Simulation summary

Task: estimate the r2SCAN meta-GGA result for intermetallic Ta2Mn2IrRh3 (#69) (remark: doubtful: it relaxed to a cell whose proportions differ from the given one's by over 8%).
Answer: energy of mixing ΔE_mix (reference states: TaMnIr2 and TaMnRh2, both in space group P4/mmm) -6.378 meV/atom, Voigt-Reuss-Hill Poisson ratio ν_VRH 0.317, speed of sound (longitudinal, polycrystalline) 5.144 km s⁻¹, shear sound speed (polycrystalline) 2.665 km s⁻¹ and Debye temperature derived from elastic moduli 361.8 K